Computed values

* ordered Ta0.5Nb0.5VO3 (R3, no. 146), substitutional W impurity at the vanadium site (site 1 of 2), 1 in 8: optPBE-vdW density of states within about 0.4 eV of the Fermi level 0.483 states/eV per atom, spin polarisation near the Fermi level 17.33 %, net spin moment of the cell 13.86 μB, largest spin moment on one atom 2.114 μB
* Ni2PTe2 (P6_3/mmc, no. 194), substitutional Fe impurity at the Ni site, 1 in 12: rVV10 density of states within about 0.4 eV of the Fermi level 0.657 states/eV per atom
* Mg2TaPd9 (P4/mmm, no. 123): r²SCAN density of states within about 0.4 eV of the Fermi level 0.658 states/eV per atom
* ZrTi3Fe4 (P4/mmm): optPBE-vdW density of states within about 0.4 eV of the Fermi level 0.562 states/eV per atom
* TaVSi (P-62m, no. 189): HSE density of states within about 0.4 eV of the Fermi level 0.176 states/eV per atom, spin polarisation near the Fermi level -19.00 %, largest spin moment on one atom 1.546 μB
* Sc10C2NCl15 (P1, no. 1): MS-B86bl density of states within about 0.4 eV of the Fermi level 0.347 states/eV per atom
* La3PSe2 (Immm, no. 71), neutral P-on-Se antisite, 30-atom cell: r²SCAN+SOC density of states within about 0.4 eV of the Fermi level 0.430 states/eV per atom
* TiPtPd (Pnma, no. 62), neutral Ti-on-Pd antisite, 24-atom cell: HISS density of states within about 0.4 eV of the Fermi level 0.401 states/eV per atom